Calculated properties

## LaYAs₂Te₂ (P2₁/m, no. 11), (2+2) SL
MS-PBEl results
formation energy: -1.27 eV/atom

## Sc₂VPO₈ (I4̄m2, no. 119), (1+1) SL
HSE06 results
formation energy: -3.08 eV/atom

## Sc₂AuCd (P4/mmm, no. 123)
PBEsol results
formation energy: -0.59 eV/atom

## 1T-GeS₂ (P3̄m1, no. 164)
TM results
remark: doubtful: it includes the strain energy of another functional's geometry
formation energy: -0.36 eV/atom
observed: GeS2 (phase not stated): formation enthalpy -125.4 kJ/mol (298 K)

## PdPtIn3Ga (Cmme), 1 + 1 superlattice
PBEsol results
formation energy: -0.43 eV/atom

## orthorhombic W₂C
OFR2 results
remark: doubtful: it includes the strain energy of another functional's geometry
formation energy: -0.05 eV/atom
observed: W2C (phase not stated): formation enthalpy -6.3 kcal/mol (298 K, combustion calorimetry)

## ZnSnSb2 (I-42d)
r²SCAN results
formation energy: -0.11 eV/atom

## VIr3 (Pm-3m)
PBEsol results
formation energy: -0.49 eV/atom

## RbAuC2 (P4/mmm)
AM05 results
formation energy: 0.25 eV/atom

## Ti3Mn3O (P31m), 1 + 1 superlattice
PBEsol results
formation energy: -0.48 eV/atom

## Mn₂FeIr₂CoAl₂ (P4̄m2, no. 115)
HSE06 results
remark: doubtful: the cell's symmetry or starting geometry may have kept it from a lower structure
formation energy: -0.56 eV/atom

## PbSnSe2, sheet
HSE06 results
remark: doubtful: it includes the strain energy of another functional's geometry
formation energy: -0.35 eV/atom

## HfZrSi2Se8 (I-4)
PET-OMAD-S (machine-learned potential) results
formation energy: -0.71 eV/atom

## Hf₄ZrTiN₂ (Cmmm, no. 65), (1+1) SL
PBEsol results
formation energy: -0.99 eV/atom

## Cu5In (P-62m)
MACE-MPA-0 (machine-learned potential) results
formation energy: 0.01 eV/atom

## Al2SeSCl2 (Pm)
PBEsol+D3 results
remark: doubtful: it includes the strain energy of another functional's geometry
formation energy: -1.26 eV/atom